the gas-phase reaction Hf(SiMe3)(NMe2)3 → Hf(NMe2)3 + SiMe3 was studied in PBE0-D3(BJ), where its Hf-Si bond length to the leaving ligand in the reactant equals 2.746 Å, its Wiberg-Mayer bond order to the leaving group (total) equals 0.78, its relaxed bond force constant k_relaxed for the bond that dissociates equals 105 N/m, its Bader fragment charge of the leaving ligand before dissociation equals -0.47 e and its D_e to unrelaxed fragments equals 290 kJ/mol.